First-principles data

PBE+U run on BaCr2F8 (space group #97) finished: volume = 15.4 Å³/atom
DFT-PBEsol run on BaAl2SnO6 (space group #123), at 8 GPa finished: volume = 10.2 Å³/atom